Computed values

At the r²SCAN with half a core hole level, an O atom (neighbours Zn at 1.90 Å (which has 3 O), Ga at 1.94 Å (4 O), Zn at 1.98 Å (4 O), In at 2.48 Å (6 O)) in amorphous InGaZnO$_4$ with a low mass density of 4.75 g cm⁻³ (quenched, defect-free, sample ID 2, 1 eV broadening applied, energy calibrant: measured ZnO peak) (remark: not checked against measurements; a learned potential made the glass) shows an O K-edge XAS peak cross-section (1st of 3 peaks) of 1.34 Mb, an oxygen K-edge photoabsorption cross section at peak 2 of 3 of 1.26 Mb and an O K-edge NEXAFS cross section at the 3rd of 3 maxima of 0.42 Mb.